DFT results

We ran rev-vdW-DF2 on CH3C(O)CHC(CH2)O adsorbed on Si-terminated NiSi2(111) and found that its smallest bond length between O of the adsorbate and Si of the surface is 1.68 angstrom, its longest carbon-carbon bond length in the adsorbate is 1.50 angstrom and its longest C–O bond in the adsorbed species is 1.39 angstrom.
We ran rev-vdW-DF2 on CO$_{2}$ on clean NiSi(010) (Pnma setting, b the shortest axis) (molecular adsorption, coverage 0.89 nm⁻²) (remark: may include a relaxation of the slab itself; the thin slab distorts; the surface is metastable, as it has a lower form) and found that its shortest O_ads–Si_surf bond distance is 1.70 angstrom.
When MoO2Cl2 adsorbed on Si(100)-(2×1), with one F on each dimer atom (coverage 0.85 per nm², intact) is calculated with r2SCAN+rVV10 (remark: a bond of the surface opens), the shortest O_ads–Si_surf bond distance is 1.68 angstrom, the maximum adsorption-induced Mo–O bond length change is 0.283 angstrom and the maximum adsorption-induced Mo–Cl bond length change is 0.011 angstrom.
We ran rev-vdW-DF2 on OH adsorbed on a bare CoSi$_{2}$(111) slab with a Si-Co-Si surface trilayer (molecular adsorption, coverage 0.91 nm⁻²) and found that its shortest O_ads–Si_surf bond distance is 1.73 angstrom.